Calculated properties

HgSiSbH [No. 156] | hybrid DFT (HSE06) | theoretical band gap 1.89 eV
BaPO3 [R3m] | hybrid DFT (HSE06) (remark: doubtful: two programs disagree under PBEsol) | theoretical band gap 2.20 eV
ZnAuNiSr [No. 160], in the SrNiCuZn lattice | DFT (r2SCAN) | theoretical band gap 0.00 eV
LaBiO2S [I4mm] | SCAN+rVV10 | theoretical band gap 2.21 eV
BiN₂F₅ [No. 71], [010]–[100] shear strain: +1.2% | DFT (LDA) | theoretical band gap 2.48 eV
Ag₃Rb₂FrAs₂ [No. 166] | hybrid DFT (HSE06) | theoretical band gap 1.88 eV
ordered In₀.₆Al₀.₄As₀.₆Sb₀.₄ [No. 160], +3% (101̄0) biaxial strain | r²SCAN-L | theoretical band gap 0.00 eV
ordered In₀.₂Al₀.₈P₀.₄Sb₀.₆ [No. 160], pressure: 4 GPa | DFT (PBEsol) | theoretical band gap 0.38 eV
V₂SiMoC₄ [No. 156], under biaxial strain of -1.5% in the (0001) plane, other dimensions fixed | hybrid DFT (HSE06) | theoretical band gap 0.00 eV
NbSi [No. 225] | sX-LDA | theoretical band gap 0.00 eV
WHfCrN₃ [No. 156] | hybrid DFT (HSE06) | theoretical band gap 0.00 eV
PbK₂SeTe [No. 11] | TM | theoretical band gap 1.20 eV
In₂ZnAg [No. 38] | rev-vdW-DF2 | theoretical band gap 0.00 eV
ZnCdGeO₄ [No. 74], in the CdZnSnO₄ lattice | DFT (PBEsol) | theoretical band gap 0.24 eV
ordered Sn₂.₅Ge₁.₅C [No. 160], pressure: 4 GPa | hybrid DFT (HSE06) | theoretical band gap 0.00 eV
ZrSrSi₂O₇ [No. 5], -1% (001) biaxial strain | HSEsol | theoretical band gap 6.47 eV
cadmium gallium telluride (CdGa₂Te₄) [No. 166] | HSE06+D3(BJ) (remark: doubtful) | theoretical band gap 0.34 eV
indium orthovanadate (InVO₄) [No. 30], in the InNbO₄ lattice | DFT (LDA) | theoretical band gap 1.94 eV
AlCdAsS [No. 160] | r²SCAN+rVV10 | theoretical band gap 1.71 eV
GaCuBaGe₂ [No. 119], in the BaAgGaGe₂ lattice | rev-vdW-DF2 | theoretical band gap 0.00 eV
V₂TaN [No. 12] | HISS | theoretical band gap 0.00 eV
Al₃Cu₃SeS₅ [No. 157] | SOGGA | theoretical band gap 0.00 eV
ZrCu2 [P21/m], on the lattice of ZrGe2 | DFT (PBEsol) | theoretical band gap 0.00 eV
PdFr₂H₆ [No. 225], pressure: 2 GPa | hybrid DFT (HSE06) | theoretical band gap 4.25 eV
AlGa₃PN₃ [No. 6], ε_[100] = -1.6%, uniaxial | HISS | theoretical band gap 1.46 eV
ordered Al₀.₅Ga₀.₅N [No. 160], under biaxial strain of +1.6% in the (0001) plane, other dimensions fixed | SCAN | theoretical band gap 2.81 eV
RuPb2 [I4/mcm], on the lattice of RuSn2 | hybrid DFT (HSE06) | theoretical band gap 0.00 eV
Al₂SSe₂ [No. 9], under biaxial strain of +2% in the (010) plane, other dimensions fixed | DD-r²SCANH | theoretical band gap 4.31 eV
Sc₃GeTe₂ [No. 164] | HISS+SOC | theoretical band gap 0.00 eV
CaB₂SiO₆ [No. 148] | AK13 | theoretical band gap 7.18 eV
Zn3InAlSeS5 [R3] | hybrid DFT (HSE06) | theoretical band gap 2.83 eV
Ta5NbRh2 [P-4m2] | DFT (r2SCAN) | theoretical band gap 0.00 eV